DFT results

When the etch reaction MnCl2(s) + 2 HI(g) → MnI2(g) + 2 HCl(g) of bulk MnCl2 (R-3m) is calculated with r²SCAN+rVV10, the overall reaction energy per atom removed is 2.06 eV.

We ran PBEsol on rescaled r²SCAN geometries on a freestanding 0.84-nm-thick (110)-oriented thin film of zirconium disilicide (ZrSi2) (Cmcm) (14 atomic planes, both surfaces truncated at the Si plane 0.37 Å above the next Si plane, current in the [001] direction at 300 K) (remark: not checked against measurements) and found that its ballistic conductance per width (Fermi level shifted by -0.2 eV) is 4.80 G₀/nm, its ballistic conductance per width (Fermi level shifted by -0.1 eV) is 3.92 G₀/nm, its ballistic conductance per width (Fermi level shifted by +0.1 eV) is 4.60 G₀/nm and its ballistic conductance per width (Fermi level shifted by +0.2 eV) is 3.63 G₀/nm.

When polar o-ZrO2 with 6.25% of the cations replaced by Lu and 1.56% of the O sites left vacant as compensation ((111) layer under equibiaxial strain of 0%, one Zr30Lu2O63 special quasi-random cell, domain-wall-free polarization reversal through the tetragonal phase) is calculated with DFT-PBEsol (remark: not checked against measurements), the switching barrier is 31.2 meV per formula unit, the energy of the reversed state relative to the start, with the dopants left in place is 8.2 meV per formula unit and the spontaneous polarization (half the charge switched along c) is 49.6 μC/cm².

We ran rev-vdW-DF2 on Cl ligand detachment on Al-terminated Ni2Al3(10-11) (Al(CH3CH(CH2)CH3)Cl → Al(CH3CH(CH2)CH3) + Cl, all species adsorbed) and found that its Al-Cl distance in the transition state (breaking bond) is 2.88 Å, its magnitude of the transition state's imaginary frequency (rigid slab) is 22 cm-1, its net Bader charge on the adsorbate in the transition state is -0.46 e and its zero-point correction to the forward barrier is 0.00 eV.

When an N atom (bonded to 2 C and Hf; N-C 1.45 to 1.46 Å, N-Hf 2.06 Å) of intact adsorbed Hf(NEtMe)4 on bare Cu(111) (coverage 0.67 per nm²) is calculated with r²SCAN+rVV10, the height above the adsorbate-free surface's top heavy atom is 4.9 Å.

When an ordered monolayer of the alcohol C18H38O (R-OH → RO* + H*, R = octadecyl, H* on a surface anion) on bare β-Ga2O3(010) (1.46 molecules per nm², 1 per cell) is calculated with BEEF-vdW on rev-vdW-DF2 geometries (remark: this kind of calculation missed its lab check; such changes were mostly too negative; includes a rearrangement of the surface), the change in work function on coating (the step in the vacuum level, with no band bending) is -0.11 eV.

We ran RPBE on C diffusion along the coincident-site Cu(111)/TaN(0001) heterointerface (Ta-terminated, WC-type TaN) (4:3 surface unit cells, twist angle 30°, in-plane strain in TaN of -0.6% and -0.6%) (remark: the same calculation in r2SCAN missed its lab check; an idealized interface; some host atoms leave their sites in the lowest form) and found that its activation energy including any defect formation (along [-101]) is 0.36 eV, its activation energy including any defect formation (along [1-21]) is 0.36 eV, its activation energy in the easiest direction minus the bulk's is -0.70 eV and its activation energy in the easiest direction minus the bulk's, plus the segregation energy is -2.74 eV.

We ran DFT (r2SCAN) on an In atom (neighbours O at 2.08, 2.12 and 2.14 Å; nearest metal Zn at 3.08 Å; 2.92 Å from the defect) with the most spin in its sphere at an O vacancy holding one H (charge 0; as H on metal; the missing O was bonded to 2 Ga and 1 Zn; nearest metals Ga at 1.8 Å, Ga at 1.8 Å, In at 3.0 Å, Zn at 3.1 Å and Zn at 4.0 Å) in reduced-density amorphous InGaZnO4 (ρ = 5.24 g cm⁻³) (remark: a learned potential made the glass; this form is never the stable one in HSE06) and found that its net s spin on the atom (in its PAW sphere) is 0.223 electrons, its net p spin on the atom (in its PAW sphere) is 0.107 electrons and its net d spin on the atom (in its PAW sphere) is -0.007 electrons.

When the reaction GeH3SiH3(g) → GeH3* + SiH3* (dissociative adsorption) at the two atoms of one dimer (bare Si and bare Si) on silicon (001)-2x1 passivated with chlorine except at the sites involved (calculated in a cell of 2.36 square nanometers) is calculated with r²SCAN+rVV10, the change in the cell's outward dipole (at the transition state, from the surface before the step) is 0.36 e Å, the Hirshfeld charge of the reacting Ge atom (at the transition state) is 0.15 e and the change in the cell's outward dipole (with the products adsorbed, from the surface before the step) is 0.17 e Å.

When O3* dissociation to O2* + O* on C2H5/Ru(0001) with 2.9 C2H5 species/nm² (1.02 nm² of surface per periodic cell) is calculated with r²SCAN+rVV10//rev-vdW-DF2 (remark: the same calculation in rev-vdW-DF2 missed its lab check on clean surfaces' barriers; an adsorbed state may be short-lived; it may split as it lands; the layer rearranges into a higher form than its reference, and a lower one may exist; the search may have missed a lower arrangement of the layer; no saddle, as the path falls straight to the products; a reactant or product has no intact minimum), the energy of the proposed path's top above the separately adsorbed products is 3.69 eV.

We ran DFT (r2SCAN) on an O atom (bonded to 4 In; 3.48 Å from the defect) at interstitial H (charge +1; as a hydroxyl; nearest metals Zn at 2.4 Å, Zn at 2.6 Å, In at 2.7 Å, In at 2.9 Å and In at 2.9 Å) in a-InZnO (In:Zn = 2:1) (remark: not checked against measurements; a learned potential made the glass; without the cell's charged background, about 0.2 eV higher per unit of positive charge; with the core hole its sign may differ) and found that its initial-state O 1s binding-energy shift (relative to its element's mean in the defect-free film) is 0.29 eV and its initial-state O 1s binding-energy shift (relative to the same atom without the defect) is 0.06 eV.

When aqueous W–N bond cleavage by HF and H3O⁺ in the WO2(OH)-NHWO2OH cluster model of an oxidized tungsten nitride surface (3 more waters included explicitly, 1 mol dm⁻³ etchant with its components already associated, metal first takes up the new ligand) is calculated with ωB97M-V/C-PCM//B3LYP-D4 (remark: this method missed its lab check; includes the metal's uptake of water; the metal may hold too few waters; forms with a further bridge, which can be much lower, were left out), the Gibbs energy of the reactant complex relative to the separated reactants (25 °C) is -76.9 kJ/mol, the Gibbs energy of the first transition state relative to the separated reactants (W-F forms and H transfer, 25 °C) is -63.8 kJ/mol, the Gibbs energy of the intermediate relative to the separated reactants (with the bond whole and a new group other than water on the metal, 25 °C) is -102.8 kJ/mol, the Gibbs energy of the second transition state relative to the separated reactants (W-N breaks, 25 °C) is -79.5 kJ/mol and the Gibbs energy of the product complex relative to the separated reactants (25 °C) is -182.1 kJ/mol.

When gaseous Fe(C6H6)(C4H6)⁺ (doublet, cation of: (benzene)(butadiene)iron) is calculated with PBE0-D3(BJ)//ωB97X-D3(BJ), the electronic energy of the quartet relative to the doublet is 0.15 eV.

We ran ωB97M-V//ωB97X-D3(BJ) on the formation of RhH(Me-amd)(SH)(CO)2 from Rh(Me-amd)(CO)2 and H2S by gas-phase oxidative addition (Me-amd: N,N'-dimethylacetamidinate) (remark: this method missed its lab check on activation energies) and found that its activation enthalpy at 298 K (from separated reactants, singlet path) is 72.2 kJ/mol.

When a vacant As site close to the coherent, pseudomorphic In0.5Al0.5As/In0.5Ga0.5As(001) interface (0.7 Å into the In0.5Ga0.5As from interface 1, at a site bonded to 1 Al + 1 Ga + 2 In) is calculated with hybrid DFT (HSE06) (remark: one site in one model; the defect moves or rebonds away from this site), the net spin moment (charge state -3) is 0.00 μB and the shortest distance across the vacancy, Ga-In (charge state -3) is 2.68 Å.

When aqueous-phase [La(C3H2O4)2(H2O)7]− (tricapped trigonal prismatic, singlet, ligand bound by 2 carboxyl O; ligand, in any protonation state: malonate) is calculated with B3LYP-D4/C-PCM with 12 explicit outer waters, the mean bond length from La to the ligand's carboxyl O is 2.636 Å, the mean bond length from La to water is 2.680 Å, the number of hydrogen bonds donated to the outer waters is 6 and the number of hydrogen bonds accepted from the outer waters is 12.

When an O atom (in CHO2; bonded to C; accepting 2 H bonds from O) of reacted HCOOH (split into CHO2 (on Hf) and H (on O)) on monoclinic HfO2(001) hydroxylated to 7.6 bridged OH groups/nm² (coverage 0.95 × 10¹⁴ cm⁻²) is calculated with r²SCAN+rVV10 (remark: other products may be lower), the bond length O-C is 1.24 Å, the shortest hydrogen-bond length from H to its acceptor (accepted from O) is 1.59 Å and the height above the adsorbate-free surface's top heavy atom is 2.0 Å.

We ran PBE0-D3(BJ) on r²SCAN+rVV10 geometries on one Ar atom in amorphous WO3 (at one cell's bottleneck, centred 2.71 Å from the nearest atom of the undisturbed glass, closest contact Ar to O 2.97 Å) (remark: not checked against measurements; a learned potential made the glass; its cells are open ones, with large voids; a lower path may be missing; the top is approximate, as no saddle converged) and found that its barrier to permeation (highest point of the easiest path through the glass, relative to the free gas) is -0.09 eV and its barrier to diffusion (highest point of the easiest path through the glass, relative to the lowest site) is 0.17 eV.

When a Cl atom (bonded to Al; accepting an H bond from O) of intact adsorbed AlMe2Cl on AlN(10-10), with one OH on each top Al and one H on each top N (coverage 1.08 per nm²) is calculated with PBEsol ΔSCF on r²SCAN+rVV10 geometries (remark: its lab check passed, but had no case like this; the surface is metastable, as it has a lower form), the core-level Cl 2p3/2 binding energy (from the vacuum level of the adsorbate-free surface, calibrated to one measured line) is 203.43 eV.

When Al at the Σ11 (113)[1-10] symmetric tilt grain boundary of fcc Au (Γ = 1/0.71 atoms/nm²) is calculated with RPBE (remark: only its sign in r2SCAN was checked against measurements; a lower, rearranged form isn't counted), the Rice-Wang change in the work of separation per solute atom (negative if embrittling) (solute left where the cleavage finds it) is 0.65 eV.

When the reaction H* + H* → H2(g) (recombinative desorption) at neighbouring atoms of two dimers in one row (Ge-H and Si-H) on hydrogen-covered germanium (001) 2×1 surface (cell cross-section 2.56 nm² parallel to the surface) is calculated with transition-state theory on HSE06-D3(BJ)//r²SCAN+rVV10 (remark: r2SCAN+rVV10 missed its lab check on barriers), the log10 of the rate constant of crossing the barrier in s⁻¹ (300 °C) is -4.1, the log10 of the rate constant of crossing the barrier in s⁻¹ (400 °C) is -1.4 and the log10 of the rate constant of crossing the barrier in s⁻¹ (500 °C) is 0.5.

We ran LAK on r²SCAN geometries on an In atom (neighbours O at 2.09, 2.12, 2.12, 2.13, 2.25 and 2.46 Å; nearest metal In at 3.10 Å; 2.59 Å from the defect) at interstitial H (charge +1; as a hydroxyl; nearest metals In at 2.5 Å, In at 2.6 Å, In at 2.6 Å, In at 2.8 Å and In at 3.1 Å) in amorphous In-Ga-Zn oxide (In:Ga:Zn = 10:1:1) (remark: such values missed their lab check, which had only other elements; a learned potential made the glass; includes a lasting rearrangement of the glass) and found that its quadrupole coupling C_Q of ¹¹⁵In is 220 MHz and its field-gradient asymmetry η is 0.26.

When interstitial In near the interface of amorphous Al2O3 on amorphous InGaZn4O7 (1.6 Å into the amorphous InGaZn4O7 from interface 2, bonded to 5 O at charge +3, bonded to 4 O + 1 Zn at charge +1) is calculated with TASK (remark: one site in one model; a metastable level in HSE06; the glass itself may hold the carrier; includes a wider rearrangement of the stack; the defect moves or rebonds away from this site; not converged with the cell's size; the same calculation in HSE06 missed its lab check), the transition level above valence band of amorphous InGaZn4O7 (+2/+1) is 1.47 eV.

When the gas-phase abstraction TiCl4 + GeH3 → TiCl3 + GeH3Cl is calculated with ωB97X-D3(BJ), the Ti-Cl distance (reacting bond in the first reactant) is 2.16 Å, the Ti-Cl Mayer bond order (reacting bond in the first reactant) is 1.20 and the Hirshfeld charge on the Ti in the first reactant is 0.42 e.